compound & case & method & remark & result \\
\hline
a free-standing (101) film of 8 cation layers cut from polar orthorhombic (Pca21) ZrO2 & polar axis c, 1×2 cell, with 1 × (F⁻ added on the positive face and O replaced by F on the negative face) per 74 Å² cell & one-shot HSE06 on r2SCAN+rVV10 orbitals and geometries & this method missed its lab check; the k-mesh can miss a band edge & ionisation energy (from the bulk band edge, polarization's positive face) 8.14 eV; ionisation energy (from the bulk band edge, polarization's negative face) 8.25 eV \\
free-standing (011) slab of polar orthorhombic (Pca21) Hf$_{0.5}$Zr$_{0.5}$O$_{2}$ with 8 cation layers & polar along c, alternating Hf/Zr cation planes, 37 Å² surface cell with 1 O per face exchanged for 2 Cl each, faces named after the polarization direction as cut & r2SCAN+rVV10 & not checked against measurements; the film left that phase as it relaxed, and what it became depends on the search; the k-mesh can miss a band edge & ionisation energy (polarization's positive face) 8.22 eV; ionisation energy (polarization's negative face) 8.30 eV; electron affinity (polarization's positive face) 4.27 eV; electron affinity (polarization's negative face) 4.35 eV; computed band gap (counting any surface states) 3.95 eV \\
Pbcn HfO$_{2}$ (111) slab in vacuum (5 cation layers) & hkl relative to a 4.9 Å × 5.7 Å × 5.2 Å cell, unpassivated & one-shot HSE06 on r2SCAN+rVV10 orbitals and geometries & not checked against measurements; the k-mesh can miss a band edge & ionisation energy (mean of both faces) 7.79 eV; electron affinity (mean of both faces) 2.06 eV; computed band gap (counting any surface states) 5.73 eV \\